Calculated properties

## NaBaSF [#129], +3.6% [001] uniaxial strain
DFT-r2SCAN results
static dielectric constant ε_0: 11.2

## Zn3PI3 [#6], -1.2% [100] uniaxial strain
DFT-r2SCAN results
static dielectric constant ε_0: 9.0

## ScOBr [P4/nmm]
DFT-PBEsol results
static dielectric constant ε_0: 26.2

## NaTlZnS2 [#12], in the unit cell of NaTlCdS2
DFT-r2SCAN results
static dielectric constant ε_0: 13.5

## CaBiO3 [#146], at 15 GPa
DFT-PBEsol results
static dielectric constant ε_0: 15.9

## NaSrCaInBr6 [#146]
DFT-PBEsol results
static dielectric constant ε_0: 8.6

## Sn3SiO8 [#71]
DFT-PBEsol results
static dielectric constant ε_0: 15.3

## KScO2 [#194]
DFT-PBEsol results
static dielectric constant ε_0: 16.5

## BeCdSe2 [#8]
DFT-PBEsol results
static dielectric constant ε_0: 10.0

## AgHgPO4 [#7]
DFT-r2SCAN results
static dielectric constant ε_0: 10.5

## LuAlB2O6 [#148]
DFT-PBEsol results
static dielectric constant ε_0: 11.3

## Rb2PbCd2Se4 [#12], ε = +3% along [010], all other strain components zero
DFT-PBEsol results
static dielectric constant ε_0: 24.6

## Cu2ScAlSe4 [#121], (001) plane strained biaxially by +1.5%, remaining dimensions unchanged
DFT-r2SCAN results
static dielectric constant ε_0: 10.1

## NaAlSe2 [#160]
DFT-PBEsol results
static dielectric constant ε_0: 13.5

## KCdSbBr3Cl3 [P1]
DFT-r2SCAN results
static dielectric constant ε_0: 12.2

## AgHgPSe4 [Pc]
DFT-r2SCAN results
static dielectric constant ε_0: 14.4